Simulation summary

* a-InGaZnO₄ (low density, 5.24 g/cc), H atom (neighbours Ga at 1.57 Å (which has 3 O), Zn at 1.87 Å (2 O); nearest O at 2.83 and 2.83 Å; H at 2.24 Å) at an O vacancy holding two H (charge 0; as two H on metals; the missing O was bonded to 2 Ga and 1 Zn; nearest metals Zn at 1.7 Å, Ga at 2.0 Å, Ga at 2.7 Å, Zn at 2.8 Å and Zn at 3.5 Å): r2SCAN meta-GGA (remark: such values missed their lab check, which had only other elements; a learned potential made the glass; includes a lasting rearrangement of the glass) ²H quadrupole coupling C_Q (eQV_zz/h) 0.077 MHz, electric field gradient asymmetry parameter 0.24
* In-Ga-Zn oxide (amorphous, 2:1:1 metal atomic ratio), H atom (neighbours Ga at 1.64 Å (which has 4 O), In at 2.34 Å (2 O); nearest O at 2.60 and 2.64 Å) at an O vacancy holding one H (charge -1; as H on metal; the missing O was bonded to 1 In, 1 Ga and 1 Zn; nearest metals In at 2.2 Å, In at 2.6 Å, Ga at 3.3 Å, Zn at 3.6 Å and Ga at 3.8 Å): HSE06 on r2SCAN geometries (remark: such values missed their lab check, which had only other elements; a learned potential made the glass; it may ionize in a larger cell; metals trap two of the electrons, and in HSE06 such forms are almost never as stable as charge +1; includes a lasting rearrangement of the glass) ²H quadrupole coupling C_Q (eQV_zz/h) 0.061 MHz, electric field gradient asymmetry parameter 0.13